Simulation summary

We ran MEAM (force field) on the (100) facet of Ni3Pd (No. 59) (film 8.4 angstroms in thickness) and found that its surface energy per unit area is 1.49 J m-2.
We ran PBEsol on the (001) facet of ordered Ge0.5Si0.5O2 (No. 4) (film 14.1 angstroms in thickness) and found that its surface energy per unit area is 1.58 J m-2.
We ran PET-MAD-S 1.6 (machine-learned potential) on the (110) facet of V (No. 229) (film 8.5 angstroms in thickness) and found that its surface energy per unit area is 2.64 J m-2. As measured, V (bcc, Im-3m) has a mean surface energy of 2.5 J/m².
We ran SevenNet-0 (machine-learned potential) on the (100) surface of Mg3Zn2O5 (C2/m) (4.4 Å film) and found that its surface energy per unit area is 2.20 J m-2.
We ran PBEsol on the (11-20) facet of CuPt-ordered GaP0.5As0.5 (film 3.9 angstroms in thickness) (remark: doubtful: it includes the strain energy of another functional's geometry) and found that its surface energy per unit area is 0.62 J m-2.
When the (100) facet of GeTe (No. 62) (film 6.0 angstroms in thickness) is calculated with MACE-MPA-0 (machine-learned potential), the surface energy per unit area is 0.10 J m-2.
We ran PET-OMat-S (machine-learned potential) on the (001) facet of rock salt TiN (No. 225) (film 8.5 angstroms in thickness) and found that its surface energy per unit area is 1.10 J m-2.
When the (001) facet of rutile HfO2 (No. 136) (film 11.2 angstroms in thickness) is calculated with PBE (remark: doubtful: it includes the strain energy of another functional's geometry), the surface energy per unit area is 2.06 J m-2.
When the (11-20) facet of AgCu (No. 156) (film 8.2 angstroms in thickness) is calculated with EAM (force field), the surface energy per unit area is 1.07 J m-2.
We ran PET-OMat-S (machine-learned potential) on the (11-20) facet of Co2NiSi6 (No. 164) (film 5.7 angstroms in thickness) and found that its surface energy per unit area is 1.57 J m-2.
When the (100) facet of W5Mo2 (No. 69) (film 4.7 angstroms in thickness) is calculated with EAM (force field), the surface energy per unit area is 2.84 J m-2.
When the (11-20) facet of Hg2AsI (No. 160) (film 4.5 angstroms in thickness) is calculated with PBE (remark: doubtful: it includes the strain energy of another functional's geometry), the surface energy per unit area is 0.13 J m-2.